Computed values

GeInLu₂ (Amm2, No. 38) | mBEEF (remark: doubtful: it includes the strain energy of another functional's geometry) | formation energy -0.61 eV per atom
Mg₂SnTe₄Tl₂ (C2/m, No. 12) | PET-OMAD-S (machine-learned potential) | bulk modulus B0 23 GPa
TiMo5 (Cmmm) | EAM (force field) (remark: without LO-TO splitting) | ω_max(Γ) 300 cm-1
Ba₂NbO₆Zr (Fm3̄m, No. 225) | PET-OMAD-S (machine-learned potential) (remark: without LO-TO splitting) | ω_max(Γ) 744 cm-1
TaNb4Mo (Cmmm), -2% uniaxial strain along [100] | r2SCAN (remark: without LO-TO splitting) | ω_max(Γ) 238 cm-1
Pb₃Rh₂Sn (Pn3̄m, No. 224) | LDA (VWN) (remark: doubtful) | N(E) within ~0.4 eV of EF 0.532 states/eV per atom
HfO₄Sn (Cmmm, No. 65) | TM | atomic volume 12.4 Å³ per atom
CaGeO₃ (Pm3̄m, No. 221), at the lattice parameters of CaSiO₃ | r2SCAN50 | theoretical minimum direct band gap 10.57 eV
ordered In₀.₂₅Al₀.₇₅N (Pm, No. 6), (010) biaxial strain, ε = +1% | HSE06 | theoretical Eg 3.20 eV
Mn2GeTe4 (I-42m) | GW (G0W0 from r2SCAN) | theoretical Eg 0.83 eV
CuRuY (Imma, No. 74), (001) biaxial strain, ε = +1% | PBEsol (remark: without LO-TO splitting) | ω_max(Γ) 261 cm-1
C₂Ge₂Si₃ (R3m, No. 160), at p = 6 GPa | r2SCAN+SOC | atomic volume 14.3 Å³ per atom
L12 Pd₃Sn (Pm3̄m, No. 221), (001) biaxial strain, ε = +1.2% | AM05 | lowest ω_opt(Γ) (< 0 if imaginary) 106.4 cm-1
CaAg2As2 (P-3m1) | MACE-MPA-0 (machine-learned potential) (remark: doubtful: it relaxed to a cell whose proportions differ from the given one's by over 8%) | atomic volume 23.0 Å³ per atom
BaMgTe₂ (Cmcm, No. 63) | HSE06 | atomic volume 36.8 Å³ per atom
Hf₃Se₅Te₃Ti (P3m1, No. 156), at p = 8 GPa | HSE06 | N(E) within ~0.4 eV of EF 0.213 states/eV per atom
HfSn2GeO8 (Immm) | TASK | theoretical Eg 3.18 eV
Cl₄HgTi₂ (C2/m, No. 12), at p = 0.5 GPa | LDA | atomic volume 21.9 Å³ per atom
FLaPbS₂ (P4/nmm, No. 129) | HSE06 | theoretical Eg 0.70 eV
As₂PbTe₄ (R3̄m, No. 166), at the lattice parameters of GeAs₂Te₄ | rVV10 (remark: without LO-TO splitting) | ω_max(Γ) 184 cm-1
Hf₂Se₆Ti (R3̄, No. 148), (0001) biaxial strain, ε = +1.5% | HSE06+D3(BJ) | theoretical Eg 0.48 eV
CaGeSe₄Zn (I4̄, No. 82) | r2SCAN+D3(BJ)-ATM | electron effective mass 2.51 m_0
Al2SnTe (I-42d) | r2SCAN+D3(BJ) | electron effective mass 0.33 m_0
Pb₄SSe₂Te (P2/m, No. 10), (001) biaxial strain, ε = +1.6% | HISS+SOC (remark: doubtful: the gap is so narrow that the bands may be crossed or inverted) | theoretical Eg 0.10 eV